Calculations on WCr2PtC (P4/mmm) with rMGGAC yield a computed E_g of 0.00 eV. Calculations on beta-mercuric sulfide (uniaxial [111] strain of -3.6%, laterally clamped) with Stillinger-Weber (force field) yield an elastic strain energy of 11.23 meV/atom and an axial stress under uniaxial loading (tensile positive) of -4.025 GPa. Calculations on Mn3Se4 (Fd-3m) with SevenNet-0 (machine-learned potential) (remark: not the ground state) yield a volume of 22.1 Å3/atom. Calculations on BeHgGe2As4 (I-42m) with r²SCAN yield a volume of 22.4 Å3/atom. Calculations on Rb3SbSeTe3 (R3m) with PBEsol (remark: doubtful) yield a total (electronic + ionic) dielectric constant of 8.7. With LDA, we obtain for CsBiSSe (R3m) (+0.8% biaxial strain parallel to (0001)) an electron effective mass of 0.19 m_e. Calculations on LuBiO2 (R-3m) (+1.5% [0001] uniaxial strain) with PBEsol yield a density of states N(E) averaged over approximately E_F ± 0.2 eV of 0.133 states/eV per atom, an elastic strain energy of 2.735 meV/atom and an axial stress under uniaxial loading (tensile positive) of 3.534 GPa. With r²SCAN, we obtain for ordered Hf0.5Zr0.5CoAuZn (P-4m2) (remark: doubtful: it includes the strain energy of another functional's geometry) an E_f of -0.33 eV per atom.